orthorhombic ZnGeN2 [Pna21] by mBJ → computed band gap 2.96 eV [experiment: band gap 3.2 eV]
TiNbMo5 [Fmm2], +0.5% uniaxial strain along [010] by PBEsol → mean atomic volume 15.7 Å³/atom